DFT results

Compound; Space group; Method; Remark; Total-energy difference E − E_I-43d [meV atom⁻¹]
γ-Si3N4; Fd-3m; r2SCAN+D4; doubtful: it includes the strain energy of another functional's geometry; 53.19